DFT results

| formula | symmetry | case | functional | shortest interatomic distance to Nb in the bulk crystal [Å] | net charge on the niobium atom from Löwdin population analysis, in the bulk [e] |
|---|---|---|---|---|---|
| Pt | Fm-3m | Nb on Pt's site at the 1/2⟨110⟩ 60° dislocation, Burgers vector 1/2⟨110⟩, line along ⟨110⟩, glide plane (111), one defect per 8.3 Å of line | PBEsol | 2.74 | 0.22 |